Calculated properties

Within the study of doping limits (r2SCAN, against HSE06's band edges), BaGeN2 (Cmce) is found to have a p-type doping limit above the valence-band top of 0.85 eV.
LiSnSe2 (Cm) was studied in HSE06, where its volume equals 26.8 Å³/atom.